Calculated properties

Formula; Case; Functional; Remark; Result
surface reaction SiH2I2* → SiH2I* + I* on silicon-terminated CoSi2(111) precovered with 0.7 iPr-dad/nm²; 1.49 nm² cell, iPr-dad: 1,4-diisopropyl-1,4-diazabutadiene; optB88-vdW//rev-vdW-DF2; "the same calculation in rev-vdW-DF2 missed its lab check on clean surfaces' barriers; DFT didn't follow the whole path"; "forward barrier Ea,fwd, referenced to the adsorbed reactant 0.61 eV; ETS − E(separately adsorbed products) 1.90 eV; ETS − E(gas-phase reactant) -0.20 eV"
amorphous In-Ga-O with In:Ga = 1:1; "H atom (of a hydroxyl; nearest O at 0.979 and 2.12 Å; its O has Ga at 2.15 Å (which has 5 O), In at 2.16 Å (5 O), In at 2.35 Å (6 O)) at interstitial H (charge +1; as a hydroxyl; nearest metals Ga at 2.5 Å, In at 2.6 Å, In at 2.9 Å, Ga at 3.1 Å and Ga at 3.2 Å)"; LAK on r²SCAN geometries; "such values missed their lab check, which had only other elements; a learned potential made the glass"; "quadrupolar coupling C_Q(²H) 0.257 MHz; EFG tensor asymmetry 0.07"